Relaxed structures from a DFT study of these cases:
- C on N's site with added H near the interface of Si3N4 on the polar faces of GaN
- C on N's site near the interface of Si3N4 on the polar faces of GaN

They can include metastable forms and reference structures, such as a clean host or a free molecule. Learned potentials proposed many of the starting structures, and made any amorphous part.

A periodic cell (CGa75H22N145Si50), relaxed in HSE06:
293
Lattice="11.4786 0 0 -0.4415 11.4701 0 -0.2932 -0.2245 23.9293" pbc="T T T"
H 7.235 10.328 0.013
N 10.158 1.226 0.443
N 0.024 6.623 0.535
N 9.181 4.396 0.679
N 6.135 4.966 0.748
N 6.991 1.952 0.818
N 3.838 2.708 0.833
N 0.758 3.559 0.83
N 2.154 8.851 0.819
N 10.532 9.631 0.788
N 4.301 11.086 0.769
N 1.682 0.428 0.856
N 3.039 5.766 0.854
N 8.309 7.344 0.913
N 5.259 8.069 0.875
N 7.414 10.402 1.001
Ga 8.736 2.491 1.252
Ga 10.133 7.834 1.348
Ga 9.226 10.967 1.318
Ga 0.399 1.676 1.359
Ga 5.69 3.163 1.406
Ga 10.948 4.868 1.41
Ga 4.744 6.24 1.369
Ga 1.776 7.024 1.356
Ga 0.835 10.178 1.391
Ga 6.523 0.26 1.459
Ga 3.372 0.896 1.45
Ga 2.577 4.076 1.458
Ga 7.844 5.553 1.452
Ga 7.003 8.608 1.528
Ga 3.905 9.332 1.467
N 0.348 1.737 3.337
N 8.792 2.497 3.271
N 10.964 4.827 3.333
N 4.805 6.262 3.329
N 1.69 7.084 3.345
N 10.107 7.841 3.31
N 9.213 10.931 3.299
N 6.526 0.177 3.413
N 3.471 0.94 3.403
N 5.653 3.245 3.368
N 2.563 3.99 3.401
N 7.875 5.542 3.373
N 7.006 8.595 3.428
N 3.899 9.35 3.381
N 0.809 10.119 3.363
Ga 1.676 0.448 3.984
Ga 10.086 1.23 3.992
Ga 7.009 1.98 3.959
Ga 3.898 2.727 4.024
Ga 0.797 3.504 3.995
Ga 9.209 4.26 3.979
Ga 6.104 5.014 4.008
Ga 3.018 5.795 3.966
Ga -0.053 6.595 4.012
Ga 8.35 7.33 4.011
Ga 5.216 8.015 3.962
Ga 2.12 8.857 4.018
Ga 10.526 9.642 3.977
Ga 7.453 10.404 4.009
Ga 4.329 11.139 4.057
H 5.464 9.201 5.587
N 7.001 1.983 5.934
N 9.214 4.269 5.931
N 3.03 5.817 5.935
N 10.515 9.651 5.938
N 1.681 0.465 5.961
N 10.094 1.229 5.957
N 3.9 2.754 5.975
N 0.811 3.517 5.952
N 6.115 5.045 5.953
N -0.056 6.574 5.959
N 8.39 7.327 5.956
C 5.25 8.191 5.959
N 2.079 8.884 5.97
N 7.463 10.409 5.97
N 4.319 11.162 6.011
Ga 6.551 0.201 6.606
Ga 3.439 0.981 6.622
Ga 0.378 1.741 6.622
Ga 8.758 2.49 6.585
Ga 5.671 3.251 6.587
Ga 2.579 4.036 6.594
Ga 10.978 4.787 6.59
Ga 7.891 5.551 6.561
Ga 4.789 6.328 6.578
Ga 1.712 7.085 6.591
Ga 10.13 7.874 6.605
Ga 7.095 8.594 6.64
Ga 0.782 10.166 6.624
Ga 9.214 10.922 6.613
Ga 3.794 9.386 6.682
N 8.757 2.501 8.539
N 5.667 3.248 8.54
N 10.991 4.795 8.543
N 7.884 5.571 8.501
N 4.794 6.309 8.53
N 1.719 7.096 8.536
N 6.545 0.197 8.569
N 3.443 0.979 8.58
N 0.389 1.738 8.597
N 2.58 4.033 8.554
N 10.118 7.908 8.557
N 7.024 8.634 8.569
N 3.87 9.375 8.603
N 0.81 10.158 8.597
N 9.216 10.918 8.576
Ga 9.205 4.302 9.129
Ga -0.049 6.602 9.143
Ga 8.352 7.349 9.145
Ga 5.239 8.098 9.139
Ga 10.088 1.236 9.197
Ga 6.991 1.986 9.187
Ga 3.897 2.763 9.214
Ga 0.837 3.523 9.239
Ga 6.129 5.03 9.151
Ga 3.02 5.813 9.195
Ga 2.114 8.864 9.246
Ga 7.449 10.412 9.207
Ga 4.314 11.16 9.194
Ga 1.705 0.451 9.285
Ga 10.542 9.686 9.292
N 10.064 1.248 11.137
N 9.2 4.342 11.054
N 6.143 4.99 11.104
N 3.01 5.81 11.143
N -0.057 6.636 11.063
N 8.351 7.375 11.054
N 5.248 8.052 11.08
N 4.279 11.101 11.127
N 6.993 1.968 11.156
N 3.897 2.763 11.17
N 0.832 3.535 11.235
N 2.14 8.835 11.196
N 7.431 10.402 11.174
N 1.718 0.431 11.266
N 10.553 9.746 11.326
Ga 6.477 0.165 11.725
Ga 8.774 2.567 11.699
Ga 10.962 4.869 11.654
Ga 7.873 5.621 11.722
Ga 4.801 6.256 11.707
Ga 10.097 7.899 11.743
Ga 7.001 8.589 11.709
Ga 0.354 1.719 11.846
Ga 5.667 3.223 11.773
Ga 1.676 7.052 11.824
Ga 3.931 9.284 11.75
Ga 3.489 0.971 11.866
Ga 2.608 4.059 11.921
Ga 9.13 11.007 11.873
Ga 0.927 10.11 12.017
H 0.21 1.525 13.389
H 3.742 1.124 13.451
N 6.109 0.014 13.558
N 8.947 2.949 13.552
N 10.799 5.194 13.589
N 8.086 5.767 13.637
N 5.018 6.091 13.603
N 9.996 7.81 13.637
N 6.983 8.27 13.598
N 1.398 7.126 13.745
N 4.057 8.672 13.745
N 2.951 4.276 13.8
N 9.027 0 13.945
N 5.578 3.128 13.873
H -0.014 4.53 14.009
N 1.566 9.811 13.965
H 6.548 3.382 14.091
Si 9.158 4.568 14.082
H 4.264 9.604 14.13
Si 8.4 7.408 14.153
Si 5.494 7.6 14.195
Si -0.22 6.83 14.269
Si 4.554 4.64 14.36
H 0.46 2.649 14.466
Si 2.382 8.334 14.484
H 9.323 10.975 14.495
Si 5.609 1.337 14.589
Si 6.962 11.182 14.628
Si 8.842 1.717 14.718
N 0.56 3.395 15.157
N 7.263 1.376 15.293
Si 2.18 3.908 15.271
Si 0.899 10.592 15.26
N 1.525 0.799 15.511
N 9.212 4.319 15.747
N 10.676 10.643 15.681
N 3.37 2.737 15.845
N 4.661 0.463 15.905
N 10.108 1.834 15.91
N 5.692 7.642 15.906
N 8.467 7.849 15.859
N 6.589 10.17 15.927
N -0.391 6.779 16.016
N 4.701 4.827 16.091
Si 10.622 3.456 16.172
N 2.805 8.036 16.173
Si -0.094 0.8 16.285
Si 3.025 1.175 16.279
H 9.052 5.105 16.361
N 1.949 5.25 16.403
Si 7.037 8.582 16.437
Si 9.805 7.576 16.899
Si 4.377 7.924 16.901
N 1.289 10.022 16.898
Si 5.273 10.861 16.918
Si 4.533 3.335 16.983
H 6.412 2.045 17.064
Si 3.444 5.389 17.204
Si 0.493 5.745 17.155
Si -0.362 10.192 17.3
N 4.246 9.573 17.522
N 11.072 4.208 17.614
Si 2.512 9.158 17.599
N 5.685 2.347 17.717
H 6.812 6.044 17.839
N 2.589 1.353 17.923
N 10.303 8.907 17.937
N -0.141 0.308 18.005
N 9.402 6.424 18.09
N 4.063 6.693 18.101
N 6.845 0.114 18.172
N 3.498 3.998 18.203
N 7.084 8.763 18.15
H 2.042 0.612 18.333
N 0.605 6.741 18.587
H 8.747 2.137 18.67
Si 7.931 5.985 18.795
Si 2.676 2.723 18.937
Si 7.368 10.355 18.875
Si 10.065 3.884 19.049
Si 5.9 1.27 19.149
N 9.655 2.202 19.119
N 8.358 4.419 19.335
N 2.112 8.839 19.332
Si 10.367 0.678 19.42
Si 10.57 6.506 19.375
N 8.978 10.667 19.495
Si 10.109 9.291 19.637
Si 6.504 8.118 19.714
Si 4.278 6.27 19.821
N 4.979 -0.077 19.949
Si 1.605 7.258 19.936
N 1.306 3.024 19.967
N 3.824 2.281 20.111
N 10.934 4.971 20.074
N 5.429 4.895 20.173
N 7.499 6.852 20.244
N 2.566 5.854 20.269
N 9.897 7.767 20.316
N 4.898 7.918 20.267
N 6.641 9.746 20.312
N 6.401 2.471 20.359
Si 7.114 4.035 20.431
N 2.141 0.312 20.5
Si 1.128 4.651 20.611
N -0.024 9.882 20.585
Si 1.721 10.056 20.572
Si 3.775 0.722 20.794
Si 4.899 3.354 20.751
Si 4.785 9.733 20.796
N 10.993 0.927 21.136
Si 1.134 1.594 21.05
H -0.381 10.696 21.1
N 0.695 7.353 21.546
Si 8.692 7.363 21.464
H 0.15 8.213 21.496
N 3.143 9.882 21.663
Si 7.265 10.083 21.91
N 8.373 0.269 22.148
N 7.367 4.289 22.166
N 0.771 4.82 22.318
N 8.2 8.733 22.316
N 4.518 3.622 22.407
N 9.543 6.015 22.355
N 5.533 10.141 22.395
H 7.57 0.811 22.483
N 4.075 0.931 22.468
Si 9.809 1.248 22.503
N 1.677 2.294 22.535
N 10.123 3.022 22.52
H 5.494 6.103 22.557
Si -0.17 6.225 22.639
Si 8.971 4.384 22.833
Si 5.792 4.704 22.929
Si 4.056 10.823 22.949
Si 3.428 2.397 23.041
Si 0.379 3.343 23.038
H 1.905 8.626 23.728
H 10.168 9.391 23.699
H 7.975 7.265 23.832
H 5.005 7.903 23.787

A periodic cell (CGa75H22N145Si50), relaxed in HSE06:
293
Lattice="11.4786 0 0 -0.4415 11.4701 0 -0.2932 -0.2245 23.9293" pbc="T T T"
H 7.252 10.315 0.014
N 10.168 1.23 0.438
N 0.036 6.627 0.533
N 9.188 4.402 0.679
N 7 1.961 0.81
N 3.843 2.707 0.833
N 0.764 3.563 0.828
N 6.138 4.973 0.756
N 2.182 8.856 0.844
N 10.551 9.634 0.785
N 4.309 11.078 0.778
N 1.693 0.428 0.857
N 3.057 5.771 0.877
N 8.317 7.351 0.919
N 5.274 8.072 0.894
N 7.427 10.405 1.002
Ga 8.744 2.497 1.248
Ga 10.144 7.839 1.345
Ga 9.243 10.971 1.309
Ga 6.533 0.267 1.446
Ga 0.41 1.677 1.354
Ga 5.695 3.167 1.403
Ga 10.955 4.873 1.41
Ga 4.758 6.253 1.404
Ga 1.786 7.029 1.36
Ga 0.853 10.178 1.398
Ga 3.383 0.894 1.455
Ga 2.584 4.075 1.456
Ga 7.85 5.559 1.453
Ga 7.013 8.613 1.543
Ga 3.934 9.328 1.514
N 0.36 1.739 3.331
N 8.8 2.506 3.268
N 10.969 4.832 3.332
N 1.696 7.09 3.347
N 10.12 7.847 3.306
N 9.236 10.942 3.287
N 6.535 0.192 3.398
N 3.484 0.934 3.406
N 5.654 3.249 3.363
N 2.568 3.986 3.397
N 7.876 5.55 3.376
N 4.818 6.293 3.367
N 7.03 8.615 3.443
N 3.941 9.337 3.436
N 0.83 10.118 3.369
Ga 1.688 0.449 3.986
Ga 10.097 1.241 3.986
Ga 7.015 1.991 3.953
Ga 3.901 2.724 4.024
Ga 0.8 3.506 3.991
Ga 9.211 4.27 3.979
Ga 6.104 5.015 4.009
Ga 3.018 5.794 3.951
Ga -0.045 6.601 4.013
Ga 8.367 7.336 4.006
Ga 2.14 8.856 4.034
Ga 10.541 9.648 3.974
Ga 7.47 10.436 3.981
Ga 5.279 8.038 4.073
Ga 4.352 11.141 4.069
N 7.007 1.988 5.926
N 0.784 3.505 5.947
N 9.2 4.289 5.932
N 2.946 5.762 5.92
N 10.527 9.657 5.936
N 7.494 10.49 5.933
N 1.683 0.462 5.962
N 10.097 1.247 5.95
N 3.892 2.744 5.977
N 6.103 5.007 5.954
N -0.068 6.583 5.959
N 8.367 7.358 5.95
C 5.234 8.092 6.04
N 2.117 8.883 5.981
N 4.335 11.174 6.01
Ga 7.131 8.736 6.548
Ga 6.552 0.219 6.6
Ga 3.44 0.967 6.625
Ga 0.376 1.735 6.624
Ga 8.757 2.504 6.582
Ga 5.67 3.224 6.591
Ga 2.54 3.993 6.599
Ga 10.967 4.794 6.588
Ga 7.866 5.57 6.56
Ga 4.675 6.159 6.572
Ga 1.701 7.093 6.595
Ga 10.121 7.882 6.601
Ga 3.885 9.38 6.648
Ga 0.807 10.157 6.622
Ga 9.245 10.948 6.611
H 5.725 7.613 6.893
N 8.753 2.504 8.537
N 5.66 3.236 8.543
N 10.983 4.795 8.542
N 7.868 5.575 8.498
N 4.768 6.275 8.54
N 1.711 7.09 8.538
N 7.008 8.646 8.514
N 6.544 0.199 8.563
N 3.439 0.972 8.582
N 0.383 1.732 8.597
N 2.566 4.018 8.557
N 10.108 7.91 8.552
N 3.874 9.372 8.592
N 0.808 10.154 8.595
N 9.213 10.919 8.572
Ga 9.195 4.309 9.125
Ga -0.06 6.603 9.141
Ga 8.331 7.363 9.121
Ga 5.224 8.089 9.141
Ga 10.081 1.237 9.197
Ga 6.989 1.983 9.19
Ga 3.889 2.753 9.218
Ga 0.823 3.517 9.243
Ga 6.118 5.018 9.156
Ga 2.999 5.799 9.209
Ga 2.12 8.863 9.232
Ga 7.442 10.409 9.199
Ga 4.313 11.152 9.19
Ga 1.701 0.446 9.285
Ga 10.541 9.685 9.287
N 8.34 7.378 11.036
N 10.058 1.247 11.137
N 9.193 4.343 11.051
N 6.137 4.984 11.108
N -0.065 6.636 11.061
N 5.244 8.043 11.076
N 4.277 11.097 11.125
N 6.989 1.964 11.158
N 3.891 2.76 11.174
N 0.823 3.531 11.239
N 2.998 5.804 11.152
N 2.136 8.832 11.188
N 7.426 10.398 11.166
N 1.712 0.428 11.266
N 10.548 9.745 11.321
Ga 6.473 0.161 11.724
Ga 8.769 2.568 11.699
Ga 10.954 4.869 11.653
Ga 7.867 5.624 11.716
Ga 4.793 6.248 11.708
Ga 10.086 7.898 11.734
Ga 6.995 8.586 11.706
Ga 3.926 9.28 11.745
Ga 0.348 1.714 11.848
Ga 5.662 3.218 11.776
Ga 1.667 7.053 11.822
Ga 3.485 0.965 11.867
Ga 2.599 4.053 11.927
Ga 9.124 11.005 11.869
Ga 0.923 10.106 12.012
H 0.207 1.52 13.392
H 3.739 1.118 13.45
N 6.107 0.011 13.557
N 8.943 2.949 13.551
N 10.793 5.195 13.587
N 8.082 5.769 13.631
N 5.014 6.089 13.604
N 9.99 7.811 13.631
N 6.978 8.27 13.595
N 1.393 7.127 13.743
N 4.054 8.669 13.741
N 2.947 4.273 13.803
N 9.025 -0.001 13.941
N 5.574 3.125 13.874
H -0.019 4.532 14.008
N 1.563 9.811 13.963
H 6.544 3.379 14.092
Si 9.153 4.57 14.079
H 4.261 9.602 14.124
Si 8.395 7.409 14.151
Si 5.491 7.598 14.194
Si -0.225 6.831 14.266
Si 4.55 4.638 14.362
H 0.454 2.653 14.464
Si 2.378 8.333 14.483
H 9.322 10.975 14.49
Si 5.607 1.335 14.589
Si 6.96 11.181 14.627
Si 8.84 1.716 14.716
N 0.555 3.396 15.157
N 7.261 1.374 15.292
Si 2.176 3.906 15.274
Si 0.897 10.594 15.257
N 1.524 0.8 15.511
N 9.207 4.321 15.745
N 10.675 10.644 15.679
N 3.367 2.737 15.849
N 4.66 0.463 15.906
N 10.105 1.834 15.908
N 5.69 7.643 15.904
N 8.464 7.85 15.857
N 6.588 10.17 15.927
N -0.394 6.78 16.014
N 4.7 4.825 16.092
Si 10.616 3.457 16.171
N 2.803 8.037 16.171
Si -0.096 0.801 16.283
Si 3.023 1.174 16.281
H 9.047 5.106 16.359
N 1.948 5.249 16.405
Si 7.034 8.582 16.437
Si 9.803 7.577 16.897
Si 4.375 7.923 16.9
N 1.288 10.022 16.896
Si 5.272 10.861 16.918
Si 4.532 3.334 16.985
H 6.411 2.044 17.066
Si 3.442 5.388 17.206
Si 0.49 5.746 17.154
Si -0.364 10.193 17.298
N 4.245 9.572 17.521
N 11.068 4.209 17.612
Si 2.511 9.158 17.597
N 5.685 2.347 17.719
H 6.811 6.045 17.842
N 2.592 1.35 17.926
N 10.301 8.908 17.935
N -0.143 0.309 18.003
N 9.401 6.426 18.09
N 4.062 6.693 18.101
N 6.844 0.114 18.173
N 3.498 3.997 18.205
N 7.083 8.763 18.15
H 2.049 0.608 18.339
N 0.604 6.743 18.585
H 8.742 2.139 18.679
Si 7.931 5.986 18.797
Si 2.678 2.721 18.94
Si 7.368 10.355 18.875
Si 10.064 3.885 19.05
N 9.654 2.204 19.119
Si 5.901 1.27 19.151
N 8.358 4.421 19.337
N 2.112 8.84 19.331
Si 10.367 0.679 19.419
Si 10.569 6.508 19.374
N 8.978 10.668 19.495
Si 10.109 9.292 19.635
Si 6.504 8.118 19.715
Si 4.278 6.27 19.821
Si 1.605 7.259 19.933
N 4.981 -0.077 19.952
N 1.306 3.024 19.967
N 3.823 2.281 20.118
N 10.935 4.973 20.074
N 5.429 4.896 20.175
N 7.5 6.853 20.246
N 2.566 5.855 20.267
N 9.898 7.769 20.315
N 4.898 7.918 20.267
N 6.642 9.746 20.314
N 6.402 2.473 20.361
Si 7.114 4.038 20.434
N 2.143 0.312 20.503
Si 1.129 4.652 20.609
N -0.024 9.884 20.582
Si 1.721 10.056 20.572
Si 3.777 0.72 20.8
Si 4.9 3.355 20.754
Si 4.786 9.733 20.798
N 10.995 0.929 21.135
Si 1.136 1.594 21.05
H -0.381 10.697 21.098
N 0.698 7.355 21.544
Si 8.694 7.366 21.465
H 0.152 8.215 21.494
N 3.143 9.879 21.665
Si 7.266 10.084 21.911
N 8.374 0.271 22.148
N 7.368 4.294 22.17
N 0.776 4.823 22.317
N 8.202 8.735 22.318
N 4.522 3.621 22.412
N 9.548 6.019 22.356
N 5.534 10.139 22.397
H 7.572 0.814 22.484
N 4.076 0.926 22.475
Si 9.811 1.251 22.501
N 1.679 2.295 22.535
N 10.124 3.026 22.519
H 5.49 6.106 22.56
Si -0.165 6.227 22.638
Si 8.973 4.389 22.833
Si 5.791 4.709 22.935
Si 3.431 2.394 23.043
Si 0.381 3.345 23.036
Si 4.056 10.816 22.956
H 10.197 9.395 23.695
H 7.977 7.277 23.839
H 5.012 7.908 23.806
H 1.953 8.641 23.754
